Calculated properties

1. PtGe on AlGaAs2(110): DFT (r2SCAN) interfacial energy 0.781 J/m^2
2. NiGa/germanium(001) Schottky junction: DFT (r2SCAN) interfacial energy 0.877 J/m^2
3. Gd₃Si₅/silicon(110) Schottky junction, with S segregation: DFT (r2SCAN) interfacial energy 0.524 J/m^2
4. tungsten/zinc telluride (001) Schottky junction: DFT (r2SCAN) interfacial energy 2.26 J/m^2
5. tungsten disilicide/Cd₂SeTe(001) Schottky junction: DFT (r2SCAN) interfacial energy 2.08 J/m^2
6. tantalum digermanide/SiGe(110) Schottky junction: DFT (r2SCAN) interfacial energy 1.09 J/m^2
7. platinum silicide/gallium phosphide (001) Schottky junction: DFT (r2SCAN) interfacial energy 0.812 J/m^2
8. titanium disilicide/cadmium sulfide (101̄0) Schottky junction: DFT (r2SCAN) interfacial energy 0.583 J/m^2
9. tungsten/silicon(111) Schottky junction: DFT (r2SCAN) interfacial energy 1.35 J/m^2
10. ytterbium/germanium(001) Schottky junction: DFT (r2SCAN) interfacial energy -2.02 J/m^2
11. potassium/InGaAs₂(110) Schottky junction: DFT (r2SCAN) interfacial energy -0.454 J/m^2
12. NiSi on CdZnTe2(001): DFT (r2SCAN) interfacial energy 1.33 J/m^2